Calculated properties

CaSi (calcium silicide) (No. 63), stoichiometric composition
functional: RPBE + transition-state theory with r2SCAN vibrations
remark: the same calculation in r2SCAN missed its lab check on diffusion in compounds; a lower path may exist
diffusion activation energy Q of Ca along [100] for net transport, not tracer diffusion, at 300 °C: 2.40 eV
log10 of the mass-transport (non-tracer) diffusion coefficient of Ca along the a axis in cm²/s at 100 °C: -33.1
log10 of the mass-transport (non-tracer) diffusion coefficient of Ca along the a axis in cm²/s at 300 °C: -21.8
log10 of the mass-transport (non-tracer) diffusion coefficient of Ca along the a axis in cm²/s at 400 °C: -18.7